Computed values

compound	symmetry	theory	result
CuRh2O4	I41/amd	DFT-r2SCAN	rigidity modulus 46.5 GPa; Young modulus 128 GPa; Poisson's coefficient ν 0.38; density ρ 7.27 g cm⁻³; inverse volume compressibility 163 GPa; universal anisotropy factor A$_U$ 0.70
Fr2 O14 Pu3 Te2	P$\bar{1}$	r2SCAN+U	energy above the convex hull 66 meV atom⁻¹; density ρ 6.54 g cm⁻³